We ran optB88-vdW//rev-vdW-DF2 on the reaction Cu(P(CH3)3)(acac)* → Cu(acac)* + P(CH3)3* on Al-terminated θ-CuAl2(001) precovered with 2.7 CH3CH(CH2)CH3 per nm² (1.83 nm² cell, acac: acetylacetonate) (remark: the same calculation in rev-vdW-DF2 missed its lab check on clean surfaces' barriers; the saddle has no imaginary mode on a rigid slab; the surface itself rearranges; the search may have missed a lower arrangement of the layer; the clean surface's value is doubtful; further bonds break past the saddle) and found that its transition-state energy relative to that on the clean surface, both referenced to the gas phase is 0.12 eV. We ran DD-r²SCAN on P on C's site next to a vacancy of C in 4H-SiC in P63mc (on the hexagonal site of C and the quasi-cubic site of C, net spin 0 μB at charge +1 and 1 μB at charge 0) (remark: one charge is never the lowest (negative U); such values missed their lab check) and found that its vertical emission energy for radiative capture of an electron by the defect in charge state +1 is 0.58 eV, its E_opt (vertical), electron photoionization to the conduction band from charge 0 is 1.84 eV, its vertical emission energy for radiative hole capture at charge state 0 is 1.66 eV and its vertical photoionization energy for hole emission from charge state +1 is 2.92 eV. We ran HSE06 on Re on Ti's site in tetragonal SrTiO3 in I4/mcm (net spin 1 μB at charge +2 and 2 μB at charge +1) (remark: the carrier changes its orbital on the way; depends on the cell's size; may include a distortion of the host itself; such barriers missed their lab check, and real ones can be far lower) and found that its E_b (Marcus), electron capture, q = +2 is 0.00 eV and its Marcus barrier for hole capture in charge state +1 is 0.53 eV. We ran PW6B95-D3(BJ)//ωB97X-D3(BJ) on the gas-phase protolysis Ti(N(CH3)2)2Cl2 + HI → Ti(N(CH3)2)2ClI + HCl (remark: the same calculation in ωB97M-V missed its lab check on transition metals' reaction enthalpies) and found that its enthalpy change from reactants to products at 298 K is 4.9 kJ/mol. We ran PBEsol on HSE06 geometries on a pair made of substitutional Ge on the Ga site and substitutional Li on the Ga site in wurtzite GaN (charge +1, spin 1, about C1 symmetry, nucleus: N with 3 Ga at 1.95 to 1.96 Å and 1 Li at 2.22 Å, 3.54 Å from the atom with the most spin) and found that its isotropic ¹⁴N hfcc is 6.44 MHz, its ¹⁴N dipolar HFCC A_dip (A∥ = A_iso + 2A_dip) is 10.2 MHz, its ¹⁴N nuclear quadrupole coupling constant is 1.47 MHz and its N↑ − N↓ in the atom's Voronoi cell is 0.466 electrons. When an O atom (bonded to 3 Ga; 3.43 Å from the defect) at an O vacancy holding one H (charge +1; as H on metal; the missing O was bonded to 3 Ga; nearest metals Ga at 1.6 Å, Ga at 2.8 Å, Ga at 2.9 Å, In at 3.1 Å and Ga at 3.5 Å) in amorphous oxide of In and Ga in the atomic ratio 1:2 is calculated with r2SCAN (remark: not checked against measurements; a learned potential made the glass; without the cell's charged background, about 0.2 eV higher per unit of positive charge; with the core hole its sign may differ), the initial-state contribution to the O 1s binding energy shift from the average over O atoms in the defect-free film is 0.67 eV and the O 1s binding energy shift in the initial-state approximation, relative to the same atom without the defect is 0.28 eV. When a Zn atom (bonded to 4 O at 1.89 to 2.11 Å) in In-Ga-Zn oxide (amorphous, 2:1:2 metal atomic ratio) (quenched sample no. 5, free of defects) is calculated with HSE06 on r²SCAN geometries (remark: such values missed their lab check; a learned potential made the glass), the C_Q(⁶⁷Zn) is 25.8 MHz. When a pair made of substitutional Ti on the In site and a missing In atom in bixbyite In2O3 in Ia-3 (at In sites with 6 O neighbors (average 2.18 Å) and 6 O neighbors (average 2.19 Å), spin moment 2 μB in the +2 charge state and 1 μB in the +1 charge state) is calculated with r²SCAN + one-dimensional multiphonon theory with HSE06 coupling (remark: the same atoms are lower as another defect; one charge would lose its carrier to a band; the host also self-traps holes; from an extrapolated curve; the repulsion is overstated; such values missed their lab check badly, and real capture can be far faster), the direct NMP hole capture cross section, 300 K, charge state +1 is 2.9e-23 cm². We ran rev-vdW-DF2 on the band of the umbrella of CH3 bonded to Ga (2 modes per cell) at the reacting site after the step GaMe3 → GaMe2* + Me* on clean Ir(111) surface (1.0 nm² supercell) (remark: such values missed their lab check in r2SCAN+rVV10; the product may have lower forms) and found that its mean harmonic wavenumber weighted by IR intensity is 1135 1/cm. When an ordinary Ge-Ge bond with one extra N, near the interface of GeO2 with Ge(001) (at a depth of 1.1 Å in the Ge from interface 1) is calculated with HISS (remark: one site in one model; a metastable level in HSE06; a nearby site is lower; a lower state of another sort isn't counted; the same calculation in HSE06 missed its lab check), the defect level (0/-1) above E_V of germanium is 0.62 eV. We ran transition-state theory on RPBE//r²SCAN+rVV10 on the reaction S-H* + TiCl4 → S-TiCl3* + HCl (first ligand exchange) on Ge(100)-(2×1), with one SH and one H on each dimer, and every SH on the same side of the row (1.28 nm² cell) (remark: r2SCAN+rVV10 missed its lab check on barriers) and found that its log10(rate/s⁻¹) per free site from the gas at 1 Torr, 100 °C is -16.5, its log10(rate/s⁻¹) per free site from the gas at 1 Torr, 200 °C is -12.9, its log10(rate/s⁻¹) per free site from the gas at 1 Torr, 300 °C is -10.5 and its log10(rate/s⁻¹) per free site from the gas at 1 Torr, 400 °C is -8.8. We ran r²SCAN+rVV10 on monoclinic Hf0.5Zr0.5O2, space group P21/c, with Ca on 3.12% and Ta on 6.25% of cation sites (relaxed lattice parameters and positions (zero stress), one Zr15Hf14Ta2CaO64 SQS, no configurational averaging) and found that its average QTAIM atomic charge of Ta is 3.04 e, its average QTAIM atomic charge of Hf is 2.72 e, its average QTAIM atomic charge of Zr is 2.68 e, its average QTAIM atomic charge of Ca is 1.57 e and its average QTAIM atomic charge of O is -1.34 e. When a pair made of substitutional Si on the Y site and substitutional Si on the Y site in cubic Y2O3 in Ia-3 (charge +1, spin 1/2, on the Y site with 6 O at a mean 2.28 Å and the Y site with 6 O at a mean 2.28 Å, about C1 symmetry, nucleus: O with 1 Si at 1.66 Å and 3 Y at 2.56 to 2.81 Å, 2.56 Å from the atom with the most spin) is calculated with HSE06 (remark: this charge is never the stable one), the a_iso(¹⁷O) is -31.4 MHz, the uniaxial hyperfine constant b of the oxygen-17 nucleus (A∥ = a + 2b) is -1.42 MHz, the eQV_zz/h at the ¹⁷O nucleus is -3.96 MHz, the EFG asymmetry parameter η is 0.40, the N↑ − N↓ in the atom's Voronoi cell is 0.048 electrons and the s-projected spin magnetization within the atom's PAW sphere is 0.003 electrons. We ran HSE06 on substitutional Ir on the Zr site in monoclinic ZrO2 (charge 0, spin 1/2, about C1 symmetry, nucleus: O with 3 Zr at 2.08 to 2.15 Å, 2.77 Å from the atom with the most spin) and found that its smallest-magnitude principal value of the ¹⁷O hyperfine tensor is -10.2 MHz, its intermediate-magnitude principal value of the ¹⁷O hyperfine tensor is -10.3 MHz, its principal component of A(¹⁷O) with the largest absolute value is -28.9 MHz and its core spin-polarisation contribution to A_iso(¹⁷O) is 4.85 MHz. We ran DD-PBE0 on HSE06 geometries on F on O's site next to F on O's site in rutile TiO2 in P42/mnm (charge 0, spin 1, about C2 symmetry, nucleus: Ti with 6 O at 1.91 to 2.00 Å, 3.56 Å from the atom with the most spin, mean of 2 alike) (remark: hardly checked against measurements for such a metal; much of the isotropic part may be the PAW potential's error; the orbital term is left out, and may be large) and found that its A_iso(⁴⁷Ti) is -1.12 MHz. When the band of the symmetric N-H stretch of weakly hydrogen-bonded NH2 bonded to Si (5 modes per cell) at the reacting site before the step N-MoF5* + NH3 → N-MoF4(NH2)* + HF (earlier: MoF6 binds at N-H and loses F as HF; one surface proton had also moved) on (0001) face of beta-Si3N4 carrying 6.0 NH2 sites and 6.0 NH sites per nm² (1.5 nm² supercell) is calculated with PBEsol (remark: such values missed their lab check in r2SCAN+rVV10), the mean harmonic wavenumber weighted by IR intensity is 3407 1/cm. We ran HSE06 + one-dimensional multiphonon theory on substitutional Os on the Al site in w-AlN (μ_tot(q = -1) = 2 μB, μ_tot(q = -2) = 3 μB) (remark: a lower electronic state was found; the carrier changes its orbital on the way; one vibration describes it poorly; such values missed their lab check badly, and real capture can be far faster) and found that its electron capture cross section by direct multiphonon emission at 300 K for the defect in charge state -1 is 4.2e-17 cm², its electron capture cross section by direct multiphonon emission at 150 K for the defect in charge state -1 is 5.7e-18 cm², its electron capture cross section by direct multiphonon emission at 450 K for the defect in charge state -1 is 9.8e-17 cm², its electron capture coefficient C_n at 300 K by direct multiphonon capture, initial charge state -1 is 8.9e-10 cm³/s and its apparent activation energy for thermally activated electron capture, from σ_n(T) near 300 K, capture at charge -1 is 0.06 eV. When a 6-atom ruthenium cluster adsorbed on θ-TaN(0001) whose next N sites are all filled by NH (lowest total energy among the structures sampled, no cluster-surface reaction) is calculated with RPBE (remark: the same calculation in r2SCAN+rVV10 missed its lab check; the intact adatom is only metastable; rests on an intact structure that is metastable against reacting with the surface; an idealized termination), the −E_form per atom of the adsorbed cluster, relative to isolated adatoms (positive = stable) is 1.66 eV. When a Ga atom (neighbours O at 1.83, 1.90 and 1.91 Å; H at 1.52 Å; nearest metal Zn at 2.85 Å; 1.52 Å from the defect) at an O vacancy holding one H (charge -1; as H on metal; the missing O was bonded to 1 In, 1 Ga and 1 Zn; nearest metals Zn at 1.7 Å, In at 1.9 Å, Ga at 2.3 Å, Ga at 2.6 Å and Ga at 3.1 Å) in amorphous-phase InGaZnO4 is calculated with LAK on r²SCAN geometries (remark: such values missed their lab check; a learned potential made the glass; it may ionize in a larger cell; metals trap two of the electrons, and in HSE06 such forms are almost never as stable as charge +1), the C_Q(⁷¹Ga) is -36.4 MHz and the EFG asymmetry parameter η is 0.42. We ran rev-vdW-DF2 on SiHCl2 adsorbed on the PF3-precovered (4.3 nm⁻²), Co/Si-terminated CoSi(100) surface (1.17 nm² surface supercell) (remark: this method missed its lab check on clean surfaces) and found that its ΔE_form with HCl, SiH4 and H2 gases as the energy reference is -2.36 eV and its change in adsorption energy relative to the clean surface (positive = weaker binding) is 0.75 eV. When the reaction CHC* → C2* + H* on Rh(100) is calculated with r²SCAN+rVV10//rev-vdW-DF2 (remark: the same calculation in rev-vdW-DF2 missed its lab check), the forward activation barrier from the adsorbed reactant is 1.49 eV. When an O atom (bonded to C and Si; one of 2 alike) of intact adsorbed Si(OEt)4 on Mo(110), with half a layer of O in threefold hollows (2×1) (coverage 0.89 per nm²) is calculated with r²SCAN ΔSCF on r²SCAN+rVV10 geometries (remark: not checked against measurements; at best metastable, as a reacted form is lower; the hole is probably overscreened in this small cell), the core-level O 1s binding-energy shift (relative to O bonded to C and Si in gaseous Si(OEt)4, after adding the adsorbate-free surface's work function) is 0.24 eV and the final-state (screening) part of the O 1s shift (relative to O bonded to C and Si in gaseous Si(OEt)4, after adding the adsorbate-free surface's work function) is -1.34 eV. We ran rev-vdW-DF2 on the band of the O-H stretch of OH bonded to Hf and Si (one mode per cell) at the reacting site before the step O-HfCl(OH)2* + H2O → O-Hf(OH)3* + HCl (earlier: HfCl4 binds at O-H and loses Cl as HCl, then H2O replaces the grafted group's Cl with OH, releasing HCl (twice)) on α-cristobalite SiO2(101) with 4.9 single silanols per nm² (1.6 nm² cell) (remark: not checked against measurements) and found that its per-cell infrared absorption intensity for light polarized normal to the surface is 11 km/mol. We ran LAK on r²SCAN geometries on BP (F-43m) with C on 3.12% of the P sites (1.3×10²¹ cm⁻³) (periodic array of neutral dopants, at the undoped r2SCAN lattice, no spin-orbit coupling) (remark: the same calculation in HSE06 missed its lab check) and found that its theoretical Δ(E_C − E_V) on doping for the host-like band edges is -0.010 eV.